Simulation summary

Calculations on ZnNi<sub>2</sub>Se<sub>4</sub> in I4<sub>1</sub>/amd with PBEsol yield a density of states within about 0.4 eV of the Fermi level of 0.598 states/eV per atom.

With optB86b-vdW, we obtain for Sb substituting for Si in MoNi2Si2 in P4/mbm (1 in 12) a density of states within about 0.4 eV of the Fermi level of 0.316 states/eV per atom.

Calculations on Zr₂Ti₄TaMoGe₄ in I4mm with PBEsol yield a computed band gap of 0.0 eV.

Calculations on a (110) thin film of Zr<sub>3</sub>Se (around 8 angstroms thick, outermost zirconium swapped out for hafnium) with mTASK yield a density of states within about 0.2 eV of the Fermi level of 0.880 states/eV per atom.

Calculations on the (11-20) Al<sub>5</sub>PSb<sub>4</sub> surface in R3m (8.5 Å thin film) with LDA yield an electron affinity of 4.2 eV.

With PBEsol, we obtain for the (110) La<sub>2</sub>YCu<sub>3</sub>O<sub>6</sub> surface in C2/m (10.8 Å thin film) a surface energy of 0.7 J/m2.

Calculations on the (010) surface of SrRhBi in P21/m (6.8 Å film) with optB88-vdW (remark: doubtful: it includes the strain energy of another functional's geometry) yield a surface energy of 1.0 J/m2.

Calculations on the (10-10) surface of AuZn5 in P-62m (12.4 Å film) with vdW-DF2 (remark: doubtful: it includes the strain energy of another functional's geometry) yield a surface energy of 0.5 J/m2.

With PBEsol, we obtain for Cr<sub>2</sub>Rh<sub>3</sub>Pt<sub>4</sub> in C2/m (remark: not the ground state) a net moment of 0.3 μB/atom.

Calculations on a neutral La vacancy in MgLa2YO in P4/mmm (30-atom cell) with r2SCAN yield a mean outward shift of the defect site's first shell of neighbours of 0.088 Å and a largest shift of a host atom of 0.194 Å.

With HISS, we obtain for a tin-for-palladium substitution (Sn<sub>Pd</sub>) in B2 PdAl (site fraction 1/16) a density of states within about 0.4 eV of the Fermi level of 0.221 states/eV per atom.

Calculations on a neutral missing oxygen atom (v<sub>O</sub>) (site 2 of 3) in barium uranate in Pbcm (24-atom host supercell) with PBEsol yield a largest shift of a host atom of 0.221 Å.

With r2SCAN, we obtain for a strontium-for-calcium substitution (Sr<sub>Ca</sub>) in Ca<sub>2</sub>Pd<sub>3</sub>Bi in R-3m (with 6.25% strontium) a lattice constant a of 5.696 Å, a lattice constant c of 13.60 Å, a mean distance from the doped site to its 16 nearest neighbours of 3.384 Å and a change in volume per atom of 0.517 %.

Calculations on Sr₂CoReO₆ (strontium cobalt rhenium oxide) in P2₁/c, monoclinic with r2SCAN (remark: not the ground state) yield an energy of formation of -2.3 eV/atom.

Calculations on Ir<sub>4</sub>Rh<sub>4</sub>Zn<sub>4</sub>AlIn<sub>3</sub> in P-43m with HSE06 yield an energy of mixing from IrRhZnAl and IrRhZnIn in the P-43m structure of 31.77 meV/atom.

Calculations on the (11-20) surface of Hf2AsP in P63/mmc (7.4 Å film) with HSE06 yield a computed band gap of 0.0 eV.

With HSE06, we obtain for the (110) surface of MgHfCuZn in F-43m (4.5 Å film) a density of states within about 0.2 eV of the Fermi level of 0.436 states/eV per atom.

Calculations on the (010) surface of Ga4AlAsSb4 in Cm (8.5 Å film) with TM yield an electron affinity of 4.0 eV.

Calculations on VMnFeGa in F-43m with PBEsol yield a density of states within about 0.2 eV of the Fermi level of 0.687 states/eV per atom, a mean Fermi velocity of 1.960 10⁵ m/s, a spin polarisation near the Fermi level of -80.61 %, a shear modulus (Hill average) of 118.1 GPa, a Young's modulus (Hill average) of 303.5 GPa and an elastic constant C11 of 352.3 GPa.

Calculations on a lead-for-tin substitution (Pb<sub>Sn</sub>) (site 1 of 5) in Sn<sub>5</sub>Ge<sub>2</sub>Si<sub>5</sub> in P1 (site fraction 1/10) with revTPSS (remark: doubtful: it includes the strain energy of another functional's geometry) yield a substitution energy of 0.8 eV.

With HSE06, we obtain for CdGa<sub>4</sub>Bi<sub>4</sub>S in Cm a computed gap between filled and empty levels of 0.065 eV.

Calculations on In<sub>3</sub>Ga<sub>3</sub>As<sub>2</sub>Sb<sub>4</sub> in Pmm2 with r2SCAN yield a lattice constant a of 4.378 Å, a lattice constant b of 4.385 Å and a lattice constant c of 18.62 Å.

Calculations on a cobalt-for-rhodium substitution (Co<sub>Rh</sub>) in Rh<sub>2</sub>In<sub>9</sub> in P2<sub>1</sub>/c (site fraction 1/8) with r2SCAN+rVV10 yield a density of states within about 0.4 eV of the Fermi level of 0.314 states/eV per atom.

With PBEsol, we obtain for the (100) surface of PdAgF4 in C2/m (3.6 Å film) a computed band gap of 0.0 eV.

Calculations on La<sub>2</sub>Sc<sub>2</sub>O<sub>4</sub>SeS in Amm2 with r2SCAN+rVV10 yield a computed band gap of 2.8 eV.

Calculations on a bismuth-for-tellurium substitution (Bi<sub>Te</sub>) in Ga<sub>4</sub>TeS<sub>3</sub> in P3m1 (site fraction 1/4) with r2SCAN+D3(BJ) yield a computed gap between filled and empty levels of 0.000 eV.

With PBEsol, we obtain for the (10-10) In<sub>6</sub>N<sub>3</sub>PAs<sub>2</sub> surface in P31m (5.8 Å thin film) a surface energy of 0.5 J/m2.

Calculations on the (101) surface of Ba3Lu2O6 in I4/mmm (8.4 Å film) with r2SCAN yield an electron affinity of 1.1 eV.

With PBEsol, we obtain for the (0001) surface of Hf6In2N in P-3m1 (20.4 Å film) a work function of 4.3 eV.

Calculations on a hafnium-for-zirconium substitution (Hf<sub>Zr</sub>) in YZrZn in Cmcm (site fraction 1/12) with r2SCAN+SOC yield a density of states within about 0.4 eV of the Fermi level of 0.781 states/eV per atom.

Calculations on AuHgS in C2/m with LDA yield a computed band gap of 0.7 eV.

Calculations on an antimony-for-aluminum substitution (Sb<sub>Al</sub>) in CsCl-type ruthenium aluminide (with 25% antimony) with LDA yield a density of states within about 0.4 eV of the Fermi level of 0.477 states/eV per atom.